First-principles data

tetragonal WZr₄ (#87), constrained to the Ta₄W lattice
functional: GAM
density of electronic states g(E) within roughly 0.2 eV on either side of the Fermi level: 1.167 states/eV per atom

monoclinic Pd₂CoMn (#12), constrained to the MnCoNi₂ lattice
functional: GGA-PBEsol
remark: doubtful
density of electronic states g(E) within roughly 0.2 eV on either side of the Fermi level: 1.361 states/eV per atom
average band velocity magnitude at E_F: 2.970 10⁵ m/s
spin polarization P close to the Fermi level: 27.59 %
largest local spin magnetic moment μ_spin: 1.298 Bohr magnetons

monoclinic Pt₂NbS₄Se₂ (#12), at 6 GPa
functional: SCAN+rVV10
density of electronic states g(E) within roughly 0.2 eV on either side of the Fermi level: 0.434 states/eV per atom

Ti3Nb2Cr2 (C2/m)
functional: GGA-PBEsol
density of electronic states g(E) within roughly 0.2 eV on either side of the Fermi level: 1.330 states/eV per atom
shear modulus (VRH average): 25.21 GPa
Hill-averaged Young's modulus: 71.93 GPa
Poisson's ratio (Hill): 0.427
polycrystalline longitudinal sound velocity: 5.379 km s⁻¹
S-wave velocity of the polycrystalline material: 1.923 km s⁻¹

trigonal SbGa₃N₂P₂ (#156), constrained to the SbAl₃N₂P₂ lattice
functional: WC
density of electronic states g(E) within roughly 0.2 eV on either side of the Fermi level: 0.187 states/eV per atom

cubic Mn₄WTi (#216)
functional: WC
density of electronic states g(E) within roughly 0.2 eV on either side of the Fermi level: 1.608 states/eV per atom

trigonal Re₇Nb₂ (#164), constrained to the V₂Re₇ lattice
functional: GGA-PBEsol
density of electronic states g(E) within roughly 0.2 eV on either side of the Fermi level: 0.829 states/eV per atom

cubic SnAuPd (#216)
functional: vdW-DF-C09
density of electronic states g(E) within roughly 0.2 eV on either side of the Fermi level: 0.470 states/eV per atom
average band velocity magnitude at E_F: 9.243 10⁵ m/s

La2FeIr4Pb3 (P-4m2)
functional: optB86b-vdW
density of electronic states g(E) within roughly 0.2 eV on either side of the Fermi level: 0.781 states/eV per atom
spin polarization P close to the Fermi level: -29.97 %
largest local spin magnetic moment μ_spin: 2.791 Bohr magnetons

orthorhombic Cd₄Pt (#68), constrained to the PtSn₄ lattice
functional: HSE
density of electronic states g(E) within roughly 0.2 eV on either side of the Fermi level: 0.320 states/eV per atom

tetragonal Nb₄TiC₄ (#87), ε_[110] = -2%, uniaxial
functional: r²SCAN
density of electronic states g(E) within roughly 0.2 eV on either side of the Fermi level: 0.429 states/eV per atom
E_strained − E_unstrained: 6.082 meV atom⁻¹
uniaxial stress σ (positive in tension): -8.194 GPa

tetragonal CuPt₄Mn₃ (#123)
functional: PBEsol+SOC
remark: not the ground state
density of electronic states g(E) within roughly 0.2 eV on either side of the Fermi level: 0.766 states/eV per atom
largest local spin magnetic moment μ_spin: 3.614 Bohr magnetons
maximum on-site orbital magnetic moment (absolute value): 0.044 Bohr magnetons

orthorhombic Hg₃MgSTe₃ (#25)
functional: GGA-PBEsol
density of electronic states g(E) within roughly 0.2 eV on either side of the Fermi level: 0.023 states/eV per atom
Poisson's ratio (Hill): 0.353
polycrystalline longitudinal sound velocity: 2.997 km s⁻¹
S-wave velocity of the polycrystalline material: 1.430 km s⁻¹
Debye temperature from elastic wave velocities: 151.8 K

Co3Ni2Cu2 (R3m), at 9 GPa
functional: MS-B86bl
density of electronic states g(E) within roughly 0.2 eV on either side of the Fermi level: 0.729 states/eV per atom
spin polarization P close to the Fermi level: -59.71 %
largest local spin magnetic moment μ_spin: 1.791 Bohr magnetons

tetragonal TiFe₄Si₃ (#123), +2% isotropic strain within the (001) plane
functional: TPSS
density of electronic states g(E) within roughly 0.2 eV on either side of the Fermi level: 0.175 states/eV per atom

monoclinic Sn₅Si₃Ge₂ (#8)
functional: HSE03
density of electronic states g(E) within roughly 0.2 eV on either side of the Fermi level: 0.019 states/eV per atom

tetragonal Ga₂AgMn (#123)
functional: MS2
density of electronic states g(E) within roughly 0.2 eV on either side of the Fermi level: 0.300 states/eV per atom
average band velocity magnitude at E_F: 5.409 10⁵ m/s
spin polarization P close to the Fermi level: 12.64 %
largest local spin magnetic moment μ_spin: 2.273 Bohr magnetons

tetragonal Al₄Ni₂RuMn (#123)
functional: HSE
density of electronic states g(E) within roughly 0.2 eV on either side of the Fermi level: 0.254 states/eV per atom
spin polarization P close to the Fermi level: -9.19 %
largest local spin magnetic moment μ_spin: 3.641 Bohr magnetons

rhombohedral FeIr₄ (#166)
functional: r²SCAN
remark: doubtful: two programs disagree under PBEsol
density of electronic states g(E) within roughly 0.2 eV on either side of the Fermi level: 0.911 states/eV per atom
largest local spin magnetic moment μ_spin: 3.035 Bohr magnetons

rhombohedral ReKBr₆ (#148)
functional: GGA-PBEsol
density of electronic states g(E) within roughly 0.2 eV on either side of the Fermi level: 0.533 states/eV per atom
spin polarization P close to the Fermi level: 99.70 %
largest local spin magnetic moment μ_spin: 1.539 Bohr magnetons

cubic Al₄Co₃Pt (#229)
functional: GGA-PBEsol
density of electronic states g(E) within roughly 0.2 eV on either side of the Fermi level: 0.464 states/eV per atom
spin polarization P close to the Fermi level: 45.19 %
shear modulus (VRH average): 79.87 GPa
Hill-averaged Young's modulus: 210.2 GPa
elastic stiffness c11: 237.2 GPa
elastic stiffness c12: 166.7 GPa

hexagonal NiPt₂La₃Mg₃ (#189)
functional: vdW-DF2
density of electronic states g(E) within roughly 0.2 eV on either side of the Fermi level: 0.785 states/eV per atom

tetragonal ZrTe₃ (zirconium tritelluride) (#123)
functional: GGA-PBEsol
remark: doubtful
density of electronic states g(E) within roughly 0.2 eV on either side of the Fermi level: 0.944 states/eV per atom
average band velocity magnitude at E_F: 4.406 10⁵ m/s

orthorhombic Zn₂AuCdY₄ (#25), +0.75% isotropic strain within the (100) plane
functional: r²SCAN
density of electronic states g(E) within roughly 0.2 eV on either side of the Fermi level: 0.732 states/eV per atom
E_strained − E_unstrained: 0.781 meV atom⁻¹
direction-averaged in-plane stress σ_ip (positive for tension): 0.712 GPa